Simulation summary

## BaTiSe3 in P63/mmc
Meep, on r2SCAN+rVV10 results
polarization extinction ratio (PER) of the wire grid at 365 nm: 19.0 dB
WGP transmittance at 365 nm: 69 %

## MgTa2S4 (magnesium tantalum sulfide) in P-3m1
Meep, on r2SCAN+rVV10 with the gap of HSE06 results
polarization extinction ratio (PER) of the wire grid at 365 nm: 21.8 dB
WGP transmittance at 365 nm: 69 %

## MgV2O5 in Cmcm
Meep, on r2SCAN+U with the gap of HSE06 results
polarization extinction ratio (PER) of the wire grid at 365 nm: 0.0 dB
WGP transmittance at 365 nm: 96 %

## TiCuSiAs in P4/nmm, gap: HSE06, wavelength: 365, period: 100, width: 30, height: 150
Meep, on PBEsol results
polarization extinction ratio (PER) of the wire grid at 365 nm: 37.0 dB
WGP transmittance at 365 nm: 64 %

## Ti5NbMn4 in P4/mmm
Meep, on r2SCAN results
polarization extinction ratio (PER) of the wire grid at 365 nm: 41.5 dB
WGP transmittance at 365 nm: 63 %

## Sc3As2S in Immm, gap: HSE06, wavelength: 365, period: 100, width: 30, height: 150
Meep, on PBEsol results
polarization extinction ratio (PER) of the wire grid at 365 nm: 27.4 dB
WGP transmittance at 365 nm: 65 %

## Hf2Zr2N3 (hafnium zirconium nitride) in C2/m
Meep, on r2SCAN results
polarization extinction ratio (PER) of the wire grid at 365 nm: 20.4 dB
WGP transmittance at 365 nm: 64 %

## Mg6GaGe2 (magnesium gallium germanide) in Immm
Meep, on r2SCAN results
polarization extinction ratio (PER) of the wire grid at 365 nm: 38.7 dB
WGP transmittance at 365 nm: 70 %

## BaPd2Sb2 (barium palladium antimonide) in P4/nmm
Meep, on r2SCAN results
polarization extinction ratio (PER) of the wire grid at 365 nm: 20.4 dB
WGP transmittance at 365 nm: 65 %

## Cu5Zn2Si (copper zinc silicide) in I4/mmm
Meep, on r2SCAN results
polarization extinction ratio (PER) of the wire grid at 365 nm: 24.6 dB
WGP transmittance at 365 nm: 66 %

## BaCu4S4 (barium copper sulfide) in P-3m1
Meep, on r2SCAN+rVV10 results
polarization extinction ratio (PER) of the wire grid at 365 nm: 13.5 dB
WGP transmittance at 365 nm: 73 %

## Ti6ON2 in P42/mnm
Meep, on r2SCAN results
polarization extinction ratio (PER) of the wire grid at 365 nm: 25.2 dB
WGP transmittance at 365 nm: 65 %